DFT results

rev-vdW-DF2 predicts that MoZn7 [Fm-3m] has a shortest molybdenum-zinc distance of 2.747 Å and a minimum Zn-Zn distance of 2.747 Å.